{"compound": "Zr6PdZn", "space_group": "I4/mmm", "method": "DFT-r2SCAN", "density [g/cm³]": 7.14, "energy above competing phases [meV/atom]": 31, "cohesive energy [eV/atom]": 5.20, "states at Fermi level [per eV per atom]": 0.59}
{"compound": "BaCu9Sn4", "space_group": "I4/mcm", "method": "DFT-r2SCAN", "density [g/cm³]": 8.36, "energy above competing phases [meV/atom]": -2, "cohesive energy [eV/atom]": 3.73, "states at Fermi level [per eV per atom]": 0.18}
{"compound": "Hf₂N", "space_group": "P4₂/mnm, No. 136", "method": "DFT-PBEsol", "density [g/cm³]": 13.62, "energy above competing phases [meV/atom]": -9, "states at Fermi level [per eV per atom]": 0.42}
{"compound": "Al₄Pd₂Mn", "space_group": "R3̄m, No. 166", "method": "DFT-r2SCAN", "density [g/cm³]": 5.80, "energy above competing phases [meV/atom]": 24, "cohesive energy [eV/atom]": 4.33, "states at Fermi level [per eV per atom]": 0.32}
{"compound": "AlGe", "space_group": "P-1", "method": "DFT-r2SCAN", "density [g/cm³]": 3.91, "energy above competing phases [meV/atom]": 51, "cohesive energy [eV/atom]": 3.68, "states at Fermi level [per eV per atom]": 0.02}
{"compound": "NbZrTe₄", "space_group": "C2/m, No. 12", "method": "rev-vdW-DF2", "density [g/cm³]": 6.90, "energy above competing phases [meV/atom]": 42, "states at Fermi level [per eV per atom]": 0.59}
{"compound": "NbRu₁₆Bi₇O₄₈", "space_group": "P3̄1m, No. 162", "method": "DFT-r2SCAN", "density [g/cm³]": 7.32, "energy above competing phases [meV/atom]": 57, "cohesive energy [eV/atom]": 4.83}
{"compound": "TlBC₄N₄", "space_group": "I4₁/a, No. 88", "method": "r2SCAN+rVV10", "density [g/cm³]": 3.14, "energy above competing phases [meV/atom]": 510, "cohesive energy [eV/atom]": 5.65, "experiment": "density = 2.895 g/cm³ (tetragonal, calculated from X-ray cell)"}
{"compound": "DyCr4Al8", "space_group": "I4/mmm", "method": "DFT-r2SCAN", "density [g/cm³]": 4.63, "energy above competing phases [meV/atom]": -3, "states at Fermi level [per eV per atom]": 0.28}
{"compound": "AgLa", "space_group": "Pm3̄m, No. 221", "method": "DFT (LDA)", "density [g/cm³]": 8.05, "energy above competing phases [meV/atom]": 18, "states at Fermi level [per eV per atom]": 1.02}
{"compound": "Rh7Sn", "space_group": "Fm-3m", "method": "DFT-r2SCAN", "density [g/cm³]": 12.11, "energy above competing phases [meV/atom]": 8, "cohesive energy [eV/atom]": 5.30, "states at Fermi level [per eV per atom]": 0.91}
{"compound": "Y2InSn3", "space_group": "Cmmm", "method": "DFT-r2SCAN", "density [g/cm³]": 6.94, "energy above competing phases [meV/atom]": 19, "cohesive energy [eV/atom]": 4.02, "states at Fermi level [per eV per atom]": 0.42}
{"compound": "BiNi₆Y₁₂", "space_group": "Im3̄, No. 204", "method": "DFT-r2SCAN", "density [g/cm³]": 5.79, "energy above competing phases [meV/atom]": -9, "cohesive energy [eV/atom]": 4.58, "states at Fermi level [per eV per atom]": 0.83}
{"compound": "SnBa₂Te₅", "space_group": "Pnma, No. 62", "method": "r2SCAN+rVV10", "density [g/cm³]": 5.85, "energy above competing phases [meV/atom]": 5, "cohesive energy [eV/atom]": 3.73, "experiment": "SnBa2Te5 (monoclinic): density = 5.845 g/cm³ (calculated from lattice parameters, X-ray)"}
{"compound": "Mo₃Li₄O₈", "space_group": "C2, No. 5", "method": "r2SCAN+U", "density [g/cm³]": 4.55, "energy above competing phases [meV/atom]": 68}
{"compound": "HfB", "space_group": "Cmcm, No. 63", "system": "nonmagnetic calculation", "method": "DFT-r2SCAN", "density [g/cm³]": 12.18, "cohesive energy [eV/atom]": 7.05, "states at Fermi level [per eV per atom]": 0.393, "experiment": "HfB (cubic B1, Fm-3m): density = 12.8 g/cm³ (theoretical, from lattice)"}
{"compound": "Ga₅NiNp", "space_group": "P4/mmm, No. 123", "method": "DFT-r2SCAN", "density [g/cm³]": 8.85, "energy above competing phases [meV/atom]": -1, "cohesive energy [eV/atom]": 3.75, "states at Fermi level [per eV per atom]": 0.33}
{"compound": "Pt₅MgSb", "space_group": "P4/mmm, No. 123", "method": "DFT-r2SCAN", "density [g/cm³]": 15.70, "energy above competing phases [meV/atom]": -20, "cohesive energy [eV/atom]": 5.20, "states at Fermi level [per eV per atom]": 0.43}
{"compound": "Mo₅GeB₂", "space_group": "I4/mcm, No. 140", "method": "DFT (LDA)", "density [g/cm³]": 9.59, "energy above competing phases [meV/atom]": 36, "states at Fermi level [per eV per atom]": 0.63}
{"compound": "HgAg₂SiTe₄", "space_group": "I4̄, No. 82", "method": "r2SCAN+rVV10", "density [g/cm³]": 6.39, "energy above competing phases [meV/atom]": 10, "cohesive energy [eV/atom]": 2.84}
{"compound": "YbO", "space_group": "Fm3̄m, No. 225", "system": "nonmagnetic calculation", "method": "r2SCANh", "density [g/cm³]": 11.30}
{"compound": "Cu₂CaO₄", "space_group": "I4₁/a, No. 88", "method": "DFT-r2SCAN", "density [g/cm³]": 5.02, "energy above competing phases [meV/atom]": -76, "cohesive energy [eV/atom]": 4.54}
{"compound": "Mn₆Li₅O₁₂", "space_group": "P1, No. 1", "method": "r2SCAN+U", "density [g/cm³]": 4.20, "energy above competing phases [meV/atom]": 38}
{"compound": "W₂AgYO₈", "space_group": "C2/m, No. 12", "method": "r2SCAN+rVV10", "density [g/cm³]": 7.65, "energy above competing phases [meV/atom]": -40, "cohesive energy [eV/atom]": 6.43}